Simulation summary

| Crystal | Symmetry | Case | Method | Remark | Result |
|---|---|---|---|---|---|
| antipolar Pbca ZrO2 (001) slab in vacuum (6 cation layers) | - | indexed on a 10.1 × 5.3 × 5.1 Å cell, bare, doped with 2 Gd for Zr and 1 O vacancy per 53 Å² cell, dopants in the second cation layer | r²SCAN on r²SCAN+rVV10 geometries | not checked against measurements | dissolution energy of bixbyite Gd2O3 with displaced host cations forming monoclinic ZrO2 -0.318 eV per Gd; change in vacuum-level offset upon doping (face nearer the dopants minus far face) 1.11 eV |
| Co | P63/mmc | step along [-12-10] (that of faces tilted towards (0001)) on the (10-11) surface, unreconstructed, terrace ending in a close pair of planes, one layer high, from the vicinal (30-34) surface with terraces 14.5 Å wide, second lowest-energy edge termination in PBEsol, whose least coordinated atom is Co with 7 neighbours, mean over the Co atoms with 9 neighbours within 2.92 Å | PBEsol | - | displacement u_⊥ from the bulk lattice site (normal to the vicinal plane, positive outwards) -0.02 angstrom; mean bond-length relaxation (d − d_bulk)/d_bulk -0.6 %; centre of the occupied d band (ε_d − E_F) -2.02 eV; magnetic moment on the atom 1.70 μB |